Calculated properties

B3LYP-D4/C-PCM with no outer waters gives the aqueous [Cu(C3H3NS)(H2O)5]²⁺ ion (octahedral, doublet, ligand bound by 1 ring N; ligand, in any protonation state: thiazole) a maximum harmonic frequency ω_max of 3840 cm⁻¹.

dielectric-dependent range-separated hybrid r2SCAN predicts that substitutional defect Al_Te in an unsupported 2H-MoTe2 sheet one monolayer thick has a q_max (stable charge states) of 1 e and a lowest thermodynamically stable charge state of -1 e.

r2SCAN-D4//ωB97X-D3(BJ) gives the protonolysis channel of the gas-phase NbF5 + (CH3)3CNH2 reaction leading to Nb((CH3)3CNH)F4 + HF (remark: the same calculation in ωB97M-V missed its lab check on transition metals' reaction enthalpies) a Δ_rH(298 K) of 55.6 kJ/mol.

ωB97M-V//ωB97X-D3(BJ) gives gaseous PdBr (name: palladium monobromide) (remark: not checked against measurements; includes a large, rough spin-orbit shift) a VIE of 9.26 eV and a first adiabatic ionization energy of 9.26 eV.

B3LYP-D4/C-PCM gives the first transition state in the wet etching of SiO2 by F⁻(aq), modeled as Si-O bond breaking in the Si(OH)2F-OSiH3 cluster (3 further explicit waters, etchant at 1 mol/L, associative path; at this point: Si-F forms) a Si–O(leaving group) distance of 1.636 Å, a magnitude of the imaginary wavenumber of 150 cm⁻¹, a length of the partially formed Si-F bond of 2.320 Å and an angle between the incoming and leaving groups at the reaction center of 80 deg.

PW6B95-D3(BJ)//ωB97X-D3(BJ) predicts that the reactant complex of the gas-phase reaction Ru(chd)(CO)2 + Si(NH2)4 → RuH(NHSi(NH2)3)(chd)(CO)2 (singlet; second reactant: a molecular model of an amino group; surface modeled: silicon nitride; chd: 1,3-cyclohexadiene) (remark: not checked against measurements) has an enthalpy change from the free reactants at 298 K of -99.1 kJ/mol.

PBEsol predicts that rock salt Zn0.67Mg0.33O with Y on 4.17% of the cation sites and compensating vacancies on 2.08% of the cation sites (stress-free, one quasi-random Zn29Mg16Y2O48 cell) (remark: the same calculation in r2SCAN+rVV10 missed its lab check) has a total energy difference with respect to the wurtzite phase of 39.3 meV per formula unit.

r2SCAN+rVV10 gives pseudomorphic Zn on Rh(100) (2 monolayers) a surface work function of 4.43 eV, a min. distance, first deposited layer to substrate rhodium atoms of 2.60 Å, a first-layer Bader charge per atom of 0.23 e and a surface-layer spin moment per atom, magnitude, from Hirshfeld analysis of 0.00 μ_B.

PBEsol gives Cu_6 on clean TaC(100) (no chemical reaction with the support) (remark: the same calculation in r2SCAN+rVV10 missed its lab check) an energy of the heaped or upright form less the flat-lying form of -0.17 eV.

r2SCAN+rVV10 gives zinc-blende Al0.75Sc0.25N doped with 18.8% Zn on the cation sublattice and compensated by 6.25% vacancies on the N sublattice (fully relaxed Al27Sc12Zn9N45 supercell, one special quasi-random structure) (remark: not checked against measurements) a cell length a of 4.536 Å.

RPBE gives a Ge dangling bond bonded to two O atoms and one Ge atom near the interface between GeO2 and Ge(001) in model 2 (1.1 Å into the amorphous GeO2 from interface 1, total charge 0, reaction: Ge• + HF → Ge-F + H) (remark: one path at one site in one model; a route with other bond changes is lower; an end point may not be fully relaxed; more than one step, with one saddle converged; not checked against measurements) an E_TS − E_FS of 0.48 eV.

a mean-field microkinetic model on optB88-vdW//rev-vdW-DF2 (worse than guessing on published processes) predicts that PtSi deposition on the Si-terminated (011) face of PtSi (indexed with b < a < c) by thermal ALD with successive exposures to Pt(CH2CHCH2)2, SiH4 and H2 (doses: 10 Pa for 2 s then 100 Pa for 10 s then 100 Pa for 10 s, with 5 s purges) (remark: this model missed its lab check; growth from the precursor alone may be false; the model has no sink for the precursor's carbon, so any that stays limits growth; saturation is unsure, as dense layers rebuild the surface; self-limited growth, with solid SiC favoured; the cycles swing, perhaps falsely, and their mean is taken) has a net growth per cycle (GPC) of Pt at 300 °C of 4.6 atoms/nm² and a net growth per cycle (GPC) of Si at 300 °C of 4.6 atoms/nm².

rev-vdW-DF2//r2SCAN+rVV10 gives the reaction O-H* + Hf(NMe2)4 → O-Hf(NMe2)3* + HNMe2 (Hf(NMe2)4 = tetrakis(dimethylamido)hafnium) at a full inhibitor layer of aniline (bound by aniline + OH* → C6H6N* + H2O; 4.2 per nm²) on amorphous HfO2 with 6.7 OH per nm² (1.19 nm² cell) (remark: not checked against measurements; a surface atom is drawn up, over an unknown barrier; one patch of a glass that a learned potential made) a reaction energy to the adsorbed products, relative to the separated reactants of 0.19 eV and a ΔE_r for non-interacting reactants going to non-interacting products of 0.51 eV.

HSE06 predicts that a Cr_Ga center in monoclinic Ga2O3 (ground-state configuration in each charge state) (remark: the supercell may bias an open shell's anisotropy; its two charges lie on unlike sites or axes; not checked against measurements) has a (+2/+1) charge transition level above the VBM at -1.5% hydrostatic volume change of 0.835 eV, a (+2/+1) charge transition level above the VBM at +1.5% hydrostatic volume change of 0.964 eV, a thermodynamic transition level ε(+2/+1) relative to the valence band maximum under -2% biaxial strain in the (001) plane of 0.790 eV, a thermodynamic transition level ε(+2/+1) relative to the valence band maximum under +2% biaxial strain in the (001) plane of 0.947 eV, a thermodynamic transition level ε(+2/+1) relative to the valence band maximum, uniaxial stress along [100] giving -1% strain of 0.875 eV and a thermodynamic transition level ε(+2/+1) relative to the valence band maximum, uniaxial stress along [100] giving +1% strain of 0.924 eV.

HSE06 on r2SCAN geometries gives an O atom (bonded to 1 In and 2 Ga; 3.62 Å from the defect) at interstitial H (charge -1; as H on metal; nearest metals In at 1.8 Å, Ga at 2.1 Å, Ga at 3.1 Å, Ga at 3.4 Å and Ga at 3.7 Å) in amorphous In-Ga oxide (In:Ga = 1:2) (remark: such values missed their lab check; a learned potential made the glass; usually not the lowest form at this charge) a ¹⁷O NMR quadrupolar coupling parameter C_Q of 4.92 MHz.

r²SCAN predicts that interstitial Cr in Pb2ZrTiO6 (R3m) has a minimum Cr–O interatomic distance in charge state +6 of 1.71 Å, a minimum Cr–O interatomic distance in charge state +5 of 1.72 Å, a minimum Cr–O interatomic distance in charge state +4 of 1.83 Å, a minimum Cr–O interatomic distance in charge state +3 of 1.93 Å and a minimum Cr–O interatomic distance in charge state +2 of 1.97 Å.